DFT results

crystal & symmetry & case & theory & V/N [Å^3/atom] \\
\hline
Ru3Ti & Imm2, orthorhombic & - & PBEsol & 13.7 \\
Hf15Co & Cmmm & - & SevenNet-0 (machine-learned potential) & 21.4 \\
C6H9N3S2 & P2_1, monoclinic & (001) biaxial strain, ε = +3% & rVV10 & 12.2 \\
Co4Ni3Pt3 & P3m1, trigonal & - & PET-OMat-S (machine-learned potential) & 12.6 \\